Simulation summary

1. (101)-oriented alpha-cristobalite SiO₂ with 4.9 Q3 Si-OH surface sites per nm², band of the Hf-Cl stretch of Cl bonded to Hf (one mode per cell) at the reacting site after the step B-O-H* + HfCl4 → B-O-HfCl3* + HCl (earlier: BCl3 binds at O-H and loses Cl as HCl, then H2O replaces the grafted group's Cl with OH, releasing HCl (twice)), in-plane cell area of 1.6 nm²: rev-vdW-DF2 (remark: not checked against measurements; the product may have lower forms; less sure, as it couples to atoms that were held) IR intensity per cell with the field normal to the surface 0.3 km/mol